DFT results

According to MS2, the neutral point defect V_Sc in cubic ScLiSn (F4̄3m) (24-atom cell, chemical potentials of the pure elements) (remark: doubtful: it includes the strain energy of another functional's geometry) has a ΔE_f of 0.77 eV. According to SCAN, Nb3C2N (P6322) (remark: doubtful: it includes the strain energy of another functional's geometry) has an alloy formation enthalpy from the P63/mmc parent compounds NbN and NbC of -2.199 meV atom⁻¹.